According to TASK, an O vacancy with added 2 H near the interface of SiO2 on the polar faces of 4H-SiC (2.6 Å inside the amorphous SiO₂ layer from interface 1, which it forms with the Si face ((0001)) of 4H-SiC) (remark: one site in one model; includes a wider rearrangement of the stack; its rebonding leaves an atom further out short of a bond; the same calculation in HSE06 missed its lab check) has an Et − Ev (+2/0), 4H-SiC of 0.57 eV.